Simulation summary

Calculations on interstitial Li in alpha-Ga2O3 (R-3c) (charge +1, no free-carrier scattering, 1e20 defects/cm³) with HSE06 (partly with r2SCAN force constants) + T-matrix and Boltzmann transport (remark: the same calculation in r2SCAN missed its lab check on dopants that give free carriers; the defect's scattering is probably a little low) yield an average phonon-defect scattering rate at 1.5 THz due to force-constant changes only of 0.63 ns⁻¹, an average phonon-defect scattering rate at 2 THz due to force-constant changes only of 2.0 ns⁻¹, an average phonon-defect scattering rate at 3 THz due to force-constant changes only of 17 ns⁻¹, an average phonon-defect scattering rate at 4 THz due to force-constant changes only of 61 ns⁻¹, an average phonon-defect scattering rate at 6 THz due to force-constant changes only of 49 ns⁻¹ and an average phonon-defect scattering rate at 8 THz due to force-constant changes only of 88 ns⁻¹.

Calculations on S on O's site in wurtzite BeO (P63mc) (neutral, 1e20 defects/cm³) with HSE06 (partly with r2SCAN force constants) + T-matrix and Boltzmann transport (remark: the same calculation in r2SCAN missed its lab check) yield an average phonon-defect scattering rate at 3 THz due to force-constant changes only of 0.16 ns⁻¹, an average phonon-defect scattering rate at 4 THz due to force-constant changes only of 0.59 ns⁻¹, an average phonon-defect scattering rate at 6 THz due to force-constant changes only of 4.2 ns⁻¹, an average phonon-defect scattering rate at 8 THz due to force-constant changes only of 17 ns⁻¹, an average phonon-defect scattering rate at 12 THz due to force-constant changes only of 60 ns⁻¹ and an average phonon-defect scattering rate at 16 THz due to force-constant changes only of 49 ns⁻¹.

Calculations on I_C in diamond (C) (q = +1, defect density 1×10²⁰ cm⁻³, without phonon-carrier scattering) with HSE06 (partly with r2SCAN force constants) + T-matrix and Boltzmann transport (remark: the same calculation in r2SCAN missed its lab check on dopants that give free carriers; from a small supercell, whose images affect the defect strongly; the force constants are rough) yield an average phonon-defect scattering rate at 4 THz due to force-constant changes only of 2.5 ns⁻¹, an average phonon-defect scattering rate at 6 THz due to force-constant changes only of 18 ns⁻¹, an average phonon-defect scattering rate at 8 THz due to force-constant changes only of 110 ns⁻¹, an average phonon-defect scattering rate at 12 THz due to force-constant changes only of 260 ns⁻¹, an average phonon-defect scattering rate at 16 THz due to force-constant changes only of 140 ns⁻¹ and an average phonon-defect scattering rate at 24 THz due to force-constant changes only of 140 ns⁻¹.

With PBEsol (partly with r2SCAN force constants) + T-matrix and Boltzmann transport, we obtain for As_O in monoclinic HfO2 (As relaxed away from the three-coordinate oxygen site, -1 charge state, 1×10²⁰ defects per cm³, electron–phonon scattering not included) (remark: the same calculation in r2SCAN missed its lab check on dopants that give free carriers; the defect's scattering is probably a little low; the host's anharmonic force constants fit less well than usual) an average phonon-defect scattering rate at 1.5 THz due to force-constant changes only of 8.7 ns⁻¹, an average phonon-defect scattering rate at 2 THz due to force-constant changes only of 55 ns⁻¹, an average phonon-defect scattering rate at 3 THz due to force-constant changes only of 85 ns⁻¹, an average phonon-defect scattering rate at 4 THz due to force-constant changes only of 84 ns⁻¹, an average phonon-defect scattering rate at 6 THz due to force-constant changes only of 130 ns⁻¹ and an average phonon-defect scattering rate at 8 THz due to force-constant changes only of 140 ns⁻¹.

With HSE06 (partly with r2SCAN force constants) + T-matrix and Boltzmann transport, we obtain for Ru_Si in 3C-SiC (F-43m) (neutral, defect concentration 1 × 10²⁰ cm⁻³) (remark: the same calculation in r2SCAN missed its lab check; from a small supercell, whose images affect the defect strongly) an average phonon-defect scattering rate at 2 THz due to force-constant changes only of 0.034 ns⁻¹, an average phonon-defect scattering rate at 3 THz due to force-constant changes only of 0.19 ns⁻¹, an average phonon-defect scattering rate at 4 THz due to force-constant changes only of 0.75 ns⁻¹, an average phonon-defect scattering rate at 6 THz due to force-constant changes only of 12 ns⁻¹, an average phonon-defect scattering rate at 8 THz due to force-constant changes only of 130 ns⁻¹ and an average phonon-defect scattering rate at 12 THz due to force-constant changes only of 48 ns⁻¹.

With PBEsol (partly with r2SCAN force constants) + T-matrix and Boltzmann transport, we obtain for interstitial Ta in cubic BAs (F-43m) (charge +1, no free-carrier scattering, 1e20 defects/cm³) (remark: the same calculation in r2SCAN missed its lab check on dopants that give free carriers; from a small supercell, whose images affect the defect strongly) an average phonon-defect scattering rate at 1.5 THz due to force-constant changes only of 4.8 ns⁻¹, an average phonon-defect scattering rate at 2 THz due to force-constant changes only of 23 ns⁻¹, an average phonon-defect scattering rate at 3 THz due to force-constant changes only of 120 ns⁻¹, an average phonon-defect scattering rate at 4 THz due to force-constant changes only of 180 ns⁻¹, an average phonon-defect scattering rate at 6 THz due to force-constant changes only of 140 ns⁻¹ and an average phonon-defect scattering rate at 8 THz due to force-constant changes only of 96 ns⁻¹.

With PBEsol (partly with r2SCAN force constants) + T-matrix and Boltzmann transport, we obtain for Sb_Si in beta-Si3N4 (P6_3/m) (q = +1, defect density 1×10²⁰ cm⁻³, without phonon-carrier scattering) (remark: the same calculation in r2SCAN missed its lab check on dopants that give free carriers; the defect's scattering is probably a little low; this method makes the pure crystal's conductivity far too high) an average phonon-defect scattering rate at 2 THz due to force-constant changes only of 0.43 ns⁻¹, an average phonon-defect scattering rate at 3 THz due to force-constant changes only of 4.8 ns⁻¹, an average phonon-defect scattering rate at 4 THz due to force-constant changes only of 7.7 ns⁻¹, an average phonon-defect scattering rate at 6 THz due to force-constant changes only of 77 ns⁻¹, an average phonon-defect scattering rate at 8 THz due to force-constant changes only of 100 ns⁻¹ and an average phonon-defect scattering rate at 12 THz due to force-constant changes only of 78 ns⁻¹.

Calculations on Mo_Ga in GaP (q = -1, defect density 1×10²⁰ cm⁻³, without phonon-carrier scattering) with r2SCAN + T-matrix and Boltzmann transport (remark: this method missed its lab check on dopants that give free carriers; the defect's scattering is probably a little low) yield an average phonon-defect scattering rate at 0.5 THz due to force-constant changes only of 0.0022 ns⁻¹, an average phonon-defect scattering rate at 1 THz due to force-constant changes only of 0.032 ns⁻¹, an average phonon-defect scattering rate at 1.5 THz due to force-constant changes only of 0.17 ns⁻¹, an average phonon-defect scattering rate at 2 THz due to force-constant changes only of 1.1 ns⁻¹ and an average phonon-defect scattering rate at 3 THz due to force-constant changes only of 18 ns⁻¹.

With HSE06 (partly with r2SCAN force constants) + T-matrix and Boltzmann transport, we obtain for Sn_Al in AlAs (q = +1, defect density 1×10²⁰ cm⁻³, without phonon-carrier scattering) (remark: the same calculation in r2SCAN missed its lab check on dopants that give free carriers; the defect's scattering is probably a little low) an average phonon-defect scattering rate at 0.5 THz due to force-constant changes only of 0.00070 ns⁻¹, an average phonon-defect scattering rate at 1 THz due to force-constant changes only of 0.022 ns⁻¹, an average phonon-defect scattering rate at 1.5 THz due to force-constant changes only of 0.16 ns⁻¹, an average phonon-defect scattering rate at 2 THz due to force-constant changes only of 0.78 ns⁻¹, an average phonon-defect scattering rate at 3 THz due to force-constant changes only of 15 ns⁻¹ and an average phonon-defect scattering rate at 4 THz due to force-constant changes only of 6.0 ns⁻¹.

With HSE06 (partly with r2SCAN force constants) + T-matrix and Boltzmann transport, we obtain for Si_Al in AlSb (q = +1, defect density 1×10²⁰ cm⁻³, without phonon-carrier scattering) (remark: the same calculation in r2SCAN missed its lab check on dopants that give free carriers; the defect's scattering is probably a little low) an average phonon-defect scattering rate at 0.5 THz due to force-constant changes only of 0.0043 ns⁻¹, an average phonon-defect scattering rate at 1 THz due to force-constant changes only of 0.097 ns⁻¹, an average phonon-defect scattering rate at 1.5 THz due to force-constant changes only of 1.5 ns⁻¹, an average phonon-defect scattering rate at 2 THz due to force-constant changes only of 11 ns⁻¹ and an average phonon-defect scattering rate at 3 THz due to force-constant changes only of 18 ns⁻¹.

Calculations on Hf on Ge's site in rutile GeO2 (P42/mnm) (neutral, 1e20 defects/cm³) with HSE06 (partly with r2SCAN force constants) + T-matrix and Boltzmann transport (remark: the same calculation in r2SCAN missed its lab check) yield an average phonon-defect scattering rate at 1.5 THz due to force-constant changes only of 0.22 ns⁻¹, an average phonon-defect scattering rate at 2 THz due to force-constant changes only of 0.77 ns⁻¹, an average phonon-defect scattering rate at 3 THz due to force-constant changes only of 97 ns⁻¹, an average phonon-defect scattering rate at 4 THz due to force-constant changes only of 30 ns⁻¹, an average phonon-defect scattering rate at 6 THz due to force-constant changes only of 51 ns⁻¹ and an average phonon-defect scattering rate at 8 THz due to force-constant changes only of 56 ns⁻¹.

With HSE06 (partly with r2SCAN force constants) + T-matrix and Boltzmann transport, we obtain for Hf on B's site in BN (F-43m) (charge +1, no free-carrier scattering, 1e20 defects/cm³) (remark: the same calculation in r2SCAN missed its lab check on dopants that give free carriers; the defect's scattering is probably a little low; from a small supercell, whose images affect the defect strongly) an average phonon-defect scattering rate at 3 THz due to force-constant changes only of 1.5 ns⁻¹, an average phonon-defect scattering rate at 4 THz due to force-constant changes only of 5.7 ns⁻¹, an average phonon-defect scattering rate at 6 THz due to force-constant changes only of 56 ns⁻¹, an average phonon-defect scattering rate at 8 THz due to force-constant changes only of 420 ns⁻¹, an average phonon-defect scattering rate at 12 THz due to force-constant changes only of 210 ns⁻¹ and an average phonon-defect scattering rate at 16 THz due to force-constant changes only of 140 ns⁻¹.

With HSE06 (partly with r2SCAN force constants) + T-matrix and Boltzmann transport, we obtain for Cr_Ga in ZnInGaO4 (R3m) (modeled as ordered, net defect charge +1 e, 2S = 2, defects at 1 × 10²⁶ m⁻³, scattering by free carriers omitted) (remark: the same calculation in r2SCAN missed its lab check on dopants that give free carriers; the defect's scattering is probably a little low; leaves out scattering by the defect's spin or reorientation; the real, disordered material conducts heat much less well) an average phonon-defect scattering rate at 0.5 THz due to force-constant changes only of 0.0049 ns⁻¹, an average phonon-defect scattering rate at 1 THz due to force-constant changes only of 0.064 ns⁻¹, an average phonon-defect scattering rate at 1.5 THz due to force-constant changes only of 0.29 ns⁻¹, an average phonon-defect scattering rate at 2 THz due to force-constant changes only of 1.1 ns⁻¹, an average phonon-defect scattering rate at 3 THz due to force-constant changes only of 19 ns⁻¹ and an average phonon-defect scattering rate at 4 THz due to force-constant changes only of 15 ns⁻¹.

Calculations on Mg_B in zinc-blende BP (q = -1, defect density 1×10²⁰ cm⁻³, without phonon-carrier scattering) with PBEsol (partly with r2SCAN force constants) + T-matrix and Boltzmann transport (remark: the same calculation in r2SCAN missed its lab check on dopants that give free carriers) yield an average phonon-defect scattering rate at 1.5 THz due to force-constant changes only of 0.18 ns⁻¹, an average phonon-defect scattering rate at 2 THz due to force-constant changes only of 0.59 ns⁻¹, an average phonon-defect scattering rate at 3 THz due to force-constant changes only of 4.1 ns⁻¹, an average phonon-defect scattering rate at 4 THz due to force-constant changes only of 130 ns⁻¹, an average phonon-defect scattering rate at 6 THz due to force-constant changes only of 130 ns⁻¹ and an average phonon-defect scattering rate at 8 THz due to force-constant changes only of 140 ns⁻¹.

Calculations on Hf_Mg in MgO (q = +2, defect density 1×10²⁰ cm⁻³, without phonon-carrier scattering) with r2SCAN + T-matrix and Boltzmann transport (remark: this method missed its lab check on dopants that give free carriers; the defect's scattering is probably a little low) yield an average phonon-defect scattering rate at 2 THz due to force-constant changes only of 0.049 ns⁻¹, an average phonon-defect scattering rate at 3 THz due to force-constant changes only of 0.42 ns⁻¹, an average phonon-defect scattering rate at 4 THz due to force-constant changes only of 1.6 ns⁻¹, an average phonon-defect scattering rate at 6 THz due to force-constant changes only of 9.2 ns⁻¹, an average phonon-defect scattering rate at 8 THz due to force-constant changes only of 78 ns⁻¹ and an average phonon-defect scattering rate at 12 THz due to force-constant changes only of 190 ns⁻¹.

With r2SCAN + T-matrix and Boltzmann transport, we obtain for Cu_Al in zinc-blende AlP (F-43m) (q = -2, defect density 1×10²⁰ cm⁻³, without phonon-carrier scattering) (remark: this method missed its lab check on dopants that give free carriers; the defect's scattering is probably a little low) an average phonon-defect scattering rate at 1 THz due to force-constant changes only of 0.025 ns⁻¹, an average phonon-defect scattering rate at 1.5 THz due to force-constant changes only of 0.13 ns⁻¹, an average phonon-defect scattering rate at 2 THz due to force-constant changes only of 0.48 ns⁻¹, an average phonon-defect scattering rate at 3 THz due to force-constant changes only of 5.0 ns⁻¹, an average phonon-defect scattering rate at 4 THz due to force-constant changes only of 45 ns⁻¹ and an average phonon-defect scattering rate at 6 THz due to force-constant changes only of 69 ns⁻¹.

Calculations on W_i in AlN (neutral, defect concentration 1 × 10²⁰ cm⁻³) with HSE06 (partly with r2SCAN force constants) + T-matrix and Boltzmann transport (remark: the same calculation in r2SCAN missed its lab check; from a small supercell, whose images affect the defect strongly) yield an average phonon-defect scattering rate at 2 THz due to force-constant changes only of 0.23 ns⁻¹, an average phonon-defect scattering rate at 3 THz due to force-constant changes only of 1.2 ns⁻¹, an average phonon-defect scattering rate at 4 THz due to force-constant changes only of 4.6 ns⁻¹, an average phonon-defect scattering rate at 6 THz due to force-constant changes only of 100 ns⁻¹, an average phonon-defect scattering rate at 8 THz due to force-constant changes only of 180 ns⁻¹ and an average phonon-defect scattering rate at 12 THz due to force-constant changes only of 270 ns⁻¹.

With PBEsol (partly with r2SCAN force constants) + T-matrix and Boltzmann transport, we obtain for As_i in α-Al2O3 (R-3c) (q = +3, defect density 1×10²⁰ cm⁻³, without phonon-carrier scattering) (remark: the same calculation in r2SCAN missed its lab check on dopants that give free carriers; the defect's scattering is probably a little low) an average phonon-defect scattering rate at 2 THz due to force-constant changes only of 1.5 ns⁻¹, an average phonon-defect scattering rate at 3 THz due to force-constant changes only of 7.7 ns⁻¹, an average phonon-defect scattering rate at 4 THz due to force-constant changes only of 31 ns⁻¹, an average phonon-defect scattering rate at 6 THz due to force-constant changes only of 310 ns⁻¹, an average phonon-defect scattering rate at 8 THz due to force-constant changes only of 310 ns⁻¹ and an average phonon-defect scattering rate at 12 THz due to force-constant changes only of 280 ns⁻¹.

With HSE06 (partly with r2SCAN force constants) + T-matrix and Boltzmann transport, we obtain for As on Zn's site in wurtzite ZnO (P63mc) (charge +1, no free-carrier scattering, 1e20 defects/cm³) (remark: the same calculation in r2SCAN missed its lab check on dopants that give free carriers; the defect's scattering is probably a little low; the longest shear waves are probably too slow) an average phonon-defect scattering rate at 0.5 THz due to force-constant changes only of 0.25 ns⁻¹ and an average phonon-defect scattering rate at 1 THz due to force-constant changes only of 3.5 ns⁻¹.

Calculations on Ca_In in c-In2O3 (In site with C2 symmetry, charge state -1, free-carrier scattering neglected, defect concentration 1 × 10²⁰ cm⁻³) with HSE06 (partly with r2SCAN force constants) + T-matrix and Boltzmann transport (remark: the same calculation in r2SCAN missed its lab check on dopants that give free carriers; the defect's scattering is probably a little low) yield an average phonon-defect scattering rate at 0.5 THz due to force-constant changes only of 0.0038 ns⁻¹, an average phonon-defect scattering rate at 1 THz due to force-constant changes only of 0.064 ns⁻¹, an average phonon-defect scattering rate at 1.5 THz due to force-constant changes only of 0.39 ns⁻¹, an average phonon-defect scattering rate at 2 THz due to force-constant changes only of 1.7 ns⁻¹, an average phonon-defect scattering rate at 3 THz due to force-constant changes only of 12 ns⁻¹ and an average phonon-defect scattering rate at 4 THz due to force-constant changes only of 16 ns⁻¹.

With HSE06 (partly with r2SCAN force constants) + T-matrix and Boltzmann transport, we obtain for Hf_Ga in GaAs (q = +1, defect density 1×10²⁰ cm⁻³, without phonon-carrier scattering) (remark: the same calculation in r2SCAN missed its lab check on dopants that give free carriers; the defect's scattering is probably a little low; from a small supercell, whose images affect the defect strongly) an average phonon-defect scattering rate at 0.5 THz due to force-constant changes only of 0.062 ns⁻¹, an average phonon-defect scattering rate at 1 THz due to force-constant changes only of 1.3 ns⁻¹, an average phonon-defect scattering rate at 1.5 THz due to force-constant changes only of 11 ns⁻¹, an average phonon-defect scattering rate at 2 THz due to force-constant changes only of 65 ns⁻¹, an average phonon-defect scattering rate at 3 THz due to force-constant changes only of 36 ns⁻¹ and an average phonon-defect scattering rate at 4 THz due to force-constant changes only of 4.4 ns⁻¹.

Calculations on Zr_In in InP (q = +1, defect density 1×10²⁰ cm⁻³, without phonon-carrier scattering) with r2SCAN + T-matrix and Boltzmann transport (remark: this method missed its lab check on dopants that give free carriers; the defect's scattering is probably a little low) yield an average phonon-defect scattering rate at 0.5 THz due to force-constant changes only of 0.061 ns⁻¹, an average phonon-defect scattering rate at 1 THz due to force-constant changes only of 1.5 ns⁻¹, an average phonon-defect scattering rate at 1.5 THz due to force-constant changes only of 13 ns⁻¹, an average phonon-defect scattering rate at 2 THz due to force-constant changes only of 31 ns⁻¹ and an average phonon-defect scattering rate at 3 THz due to force-constant changes only of 16 ns⁻¹.

Calculations on Ba_Ga in GaN (q = -1, defect density 1×10²⁰ cm⁻³, without phonon-carrier scattering) with HSE06 (partly with r2SCAN force constants) + T-matrix and Boltzmann transport (remark: the same calculation in r2SCAN missed its lab check on dopants that give free carriers; the defect's scattering is probably a little low; from a small supercell, whose images affect the defect strongly) yield an average phonon-defect scattering rate at 1 THz due to force-constant changes only of 0.33 ns⁻¹, an average phonon-defect scattering rate at 1.5 THz due to force-constant changes only of 2.1 ns⁻¹, an average phonon-defect scattering rate at 2 THz due to force-constant changes only of 11 ns⁻¹, an average phonon-defect scattering rate at 3 THz due to force-constant changes only of 240 ns⁻¹, an average phonon-defect scattering rate at 4 THz due to force-constant changes only of 86 ns⁻¹ and an average phonon-defect scattering rate at 6 THz due to force-constant changes only of 53 ns⁻¹.